Computed values

Task: estimate the r²SCAN result for calcium tantalum oxide (Ca3TaO6) (R-3, No. 148).
Answer: percent a-axis strain at 1% volumetric strain 0.29 and per cent change in c-axis length for a unit-cell volume change of 1 per cent 0.42

Q: What does r²SCAN give for α-PbBiVO5?
A: The average volume per atom is 16 Å^3/atom.